First-principles data

With r²SCAN, we obtain for SrF3 in Cmcm a nearest neighbours (F–F) of 1.99 Å and a nearest neighbours (Sr–F) of 2.40 Å. With r²SCAN, we obtain for Sr2Ir4InGe3 in P-4m2 a nearest neighbours (Ir–Ge) of 2.49 Å, a nearest neighbours (Ir–In) of 2.62 Å and a nearest neighbours (Sr–Ir) of 3.27 Å. With r²SCAN, we obtain for Ti8SnBi2 in C2/m a nearest neighbours (Ti–Ti) of 2.74 Å, a nearest neighbours (Ti–Sn) of 2.83 Å and a nearest neighbours (Ti–Bi) of 2.84 Å. Calculations on SrAuGa6 in P4/mmm with r²SCAN yield a nearest neighbours (Ga–Ga) of 2.49 Å, a nearest neighbours (Au–Ga) of 2.65 Å and a nearest neighbours (Sr–Ga) of 3.42 Å. With r²SCAN, we obtain for Hf2MnIr in P4/mmm a nearest neighbours (Hf–Mn) of 2.72 Å and a nearest neighbours (Hf–Ir) of 2.82 Å. Calculations on Ba4Y2Cu5PdO14 in Pmmm with r2SCAN+U yield a nearest neighbours (Cu–O) of 1.84 Å, a nearest neighbours (Pd–O) of 1.95 Å, a nearest neighbours (Y–O) of 2.38 Å and a nearest neighbours (Ba–O) of 2.75 Å. Calculations on Ti5GaSn3 in P63/mcm with r²SCAN yield a nearest neighbours (Ti–Ga) of 2.60 Å, a nearest neighbours (Ti–Ti) of 2.78 Å and a nearest neighbours (Ti–Sn) of 2.83 Å. With r²SCAN, we obtain for Y2Sc3Se6 in C2/m a nearest neighbours (Sc–Se) of 2.72 Å and a nearest neighbours (Y–Se) of 2.82 Å. Calculations on La2NiN in Cmcm with r²SCAN yield a nearest neighbours (Ni–Ni) of 2.43 Å and a nearest neighbours (La–N) of 2.47 Å. With r²SCAN, we obtain for Y2Pd3PtAl4 in P-4m2 a nearest neighbours (Pd–Al) of 2.44 Å, a nearest neighbours (Pt–Al) of 2.49 Å and a nearest neighbours (Y–Al) of 3.24 Å. Calculations on MnFeRh4Ga2 in P4/mmm with r²SCAN yield a nearest neighbours (Fe–Rh) of 2.58 Å, a nearest neighbours (Rh–Ga) of 2.58 Å and a nearest neighbours (Mn–Rh) of 2.62 Å. With r2SCAN+U, we obtain for Bi2MnGaO6 in P1 a nearest neighbours (Ga–O) of 1.90 Å, a nearest neighbours (Mn–O) of 1.91 Å and a nearest neighbours (Bi–O) of 2.22 Å. Calculations on SrScMgPt2 in I-4m2 with r²SCAN yield a nearest neighbours (Pt–Pt) of 2.69 Å, a nearest neighbours (Mg–Pt) of 2.71 Å, a nearest neighbours (Sc–Pt) of 2.71 Å and a nearest neighbours (Sr–Pt) of 3.36 Å. Calculations on TiV4Cr in P4/mmm with r²SCAN yield a nearest neighbours (V–Cr) of 2.55 Å, a nearest neighbours (V–V) of 2.65 Å and a nearest neighbours (Ti–V) of 2.72 Å. Calculations on TiVAs in Pnma with r²SCAN yield a nearest neighbours (V–As) of 2.46 Å and a nearest neighbours (Ti–As) of 2.60 Å. With r²SCAN, we obtain for BiPtScO6 in P42nm a nearest neighbours (Pt–O) of 1.99 Å, a nearest neighbours (Sc–O) of 2.08 Å and a nearest neighbours (Bi–O) of 2.12 Å.